DFT results

Crystal & Symmetry & Case & Functional & Result \\
\hline
4H-SiC & - & Rh interstitial (Rh$_\text{i}$), 4H phase, S = 1/2 center with net charge 0 e, local symmetry close to C1 & r2SCAN on HSE06 geometries & combined contribution of all carbon atoms to the net spin magnetisation 0.65 electrons; combined contribution of all rhodium atoms to the net spin magnetisation 0.24 electrons; combined contribution of all silicon atoms to the net spin magnetisation 0.12 electrons \\
C & #227 & Ge–C complex (Ge$_\text{C}$–C$_\text{i}$), Q = -1, S = 1/2, point group ~Cs & r2SCAN on HSE06 geometries & combined contribution of all carbon atoms to the net spin magnetisation 1.00 electrons; combined contribution of all germanium atoms to the net spin magnetisation 0.00 electrons \\